At the LAK on r2SCAN geometries level, an O atom (bonded to 1 In and 2 Ga; 3.61 Å from the defect) at an O vacancy holding one H (charge +1; as H on metal; the missing O was bonded to 2 In and 1 Zn; nearest metals In at 2.0 Å, In at 2.1 Å, Zn at 2.2 Å, Zn at 3.1 Å and Ga at 3.2 Å) in amorphous InGaZnO4 of low density (5.24 g/cm³) (remark: such values missed their lab check; a learned potential made the glass) shows a ¹⁷O QCC (C_Q) of 3.31 MHz.